First-principles data

Formula; Space group; Case; Method; Remark; Result
rock-salt indium monotelluride; -; under 4 GPa; PBE+D3; -; DOS near E_F (about ±0.2 eV) 0.435 states/eV per atom
BiNbSe4; #10; biaxially strained by +4.5% in the (100) plane; PBE+D3(BJ); -; "DOS near E_F (about ±0.2 eV) 0.231 states/eV per atom; strain energy 32.74 meV/atom; mean in-plane stress σ_∥ (positive = tensile) 4.505 GPa"
Ru2Ni; #129; biaxially strained by +1% in the (100) plane; DFT (PBEsol); -; "DOS near E_F (about ±0.2 eV) 1.278 states/eV per atom; strain energy 4.380 meV/atom; mean in-plane stress σ_∥ (positive = tensile) 5.699 GPa"
V6PtPd; #123; biaxially strained by -1% in the (001) plane; DFT (PBE); -; "DOS near E_F (about ±0.2 eV) 1.231 states/eV per atom; strain energy 1.562 meV/atom; mean in-plane stress σ_∥ (positive = tensile) -1.793 GPa"
La2FeTiO6; P4/mmm; at 3 GPa; AM05; -; "DOS near E_F (about ±0.2 eV) 0.280 states/eV per atom; spin polarization ratio near the Fermi energy -67.14 %; maximum local spin moment 3.123 Bohr magnetons"
NiCu2; #139; biaxially strained by +1.6% in the (001) plane; DFT (r2SCAN); doubtful; DOS near E_F (about ±0.2 eV) 0.587 states/eV per atom
FeCoB; #46; -; DFT (PBEsol); -; "DOS near E_F (about ±0.2 eV) 0.753 states/eV per atom; spin polarization ratio near the Fermi energy -26.73 %; maximum local spin moment 1.943 Bohr magnetons"
TaW5Mo2; #6; biaxially strained by -2% in the (010) plane; DFT (PBEsol); -; "DOS near E_F (about ±0.2 eV) 0.451 states/eV per atom; strain energy 20.47 meV/atom; mean in-plane stress σ_∥ (positive = tensile) -10.76 GPa"
hafnium ditelluride; #164; -; PBE+D3(BJ); -; "DOS near E_F (about ±0.2 eV) 0.301 states/eV per atom; average Fermi velocity 5.072 10⁵ m/s"
Mn2NiO3; #164; -; DFT (PBE); -; "DOS near E_F (about ±0.2 eV) 1.084 states/eV per atom; spin polarization ratio near the Fermi energy -31.72 %; maximum local spin moment 3.994 Bohr magnetons"
barium stannate; #221; with the lattice vectors of BaPbO3; DFT (PBE); doubtful; DOS near E_F (about ±0.2 eV) 0.020 states/eV per atom
Hf3TiN4; Pm-3m; +1.2% uniaxial strain along [111]; DFT (PBEsol); -; "DOS near E_F (about ±0.2 eV) 0.364 states/eV per atom; strain energy 1.570 meV/atom; σ_uniaxial (tensile > 0) 4.056 GPa"
ScNbSi4; #139; -; revTPSS; -; DOS near E_F (about ±0.2 eV) 0.527 states/eV per atom
Hg2BiI; P3m1; -; WC; -; "DOS near E_F (about ±0.2 eV) 0.419 states/eV per atom; average Fermi velocity 6.294 10⁵ m/s"
RuCuAl4; #123; [100]–[001] shear strain: +4.5%; DFT (PBEsol); -; "DOS near E_F (about ±0.2 eV) 0.345 states/eV per atom; strain energy 4.662 meV/atom; tangential stress 2.042 GPa"
In2GaSe4; -; sheet, +1.5% biaxial strain in its plane; RPBE; -; DOS near E_F (about ±0.2 eV) 0.413 states/eV per atom
IrNi2Si6; #164; -; SCAN; -; DOS near E_F (about ±0.2 eV) 0.234 states/eV per atom
PtNi3Si4; Pm; +2.25% shear strain between [100] and [010]; rVV10; -; "DOS near E_F (about ±0.2 eV) 0.325 states/eV per atom; strain energy 1.998 meV/atom; tangential stress 2.141 GPa"
Ni2GaSb; #31; under biaxial strain of +3.6% in the (001) plane, other dimensions fixed; DFT (PBEsol); -; "DOS near E_F (about ±0.2 eV) 0.356 states/eV per atom; strain energy 33.54 meV/atom; mean in-plane stress σ_∥ (positive = tensile) 9.477 GPa"
SrAlSn; #187; -; BLYP; -; "DOS near E_F (about ±0.2 eV) 0.390 states/eV per atom; average Fermi velocity 6.378 10⁵ m/s"
Zr2Ti2NbN5; C2/m; -3% biaxial strain in the (001) plane; DFT (r2SCAN); -; "DOS near E_F (about ±0.2 eV) 0.363 states/eV per atom; strain energy 34.59 meV/atom; mean in-plane stress σ_∥ (positive = tensile) -17.49 GPa"
TiHfCN; #123; biaxially strained by -0.8% in the (100) plane; DFT (PBEsol); -; "DOS near E_F (about ±0.2 eV) 0.296 states/eV per atom; average Fermi velocity 6.662 10⁵ m/s; strain energy 2.757 meV/atom; mean in-plane stress σ_∥ (positive = tensile) -5.046 GPa"
AuSn2Sb2; #41; biaxially strained by +2% in the (001) plane; DFT (PBEsol); doubtful; "DOS near E_F (about ±0.2 eV) 0.480 states/eV per atom; strain energy 4.745 meV/atom"
TiW; Cmmm; +3% uniaxial strain along [010]; DFT (PBE); -; "DOS near E_F (about ±0.2 eV) 1.365 states/eV per atom; average Fermi velocity 3.998 10⁵ m/s; σ_uniaxial (tensile > 0) 5.735 GPa"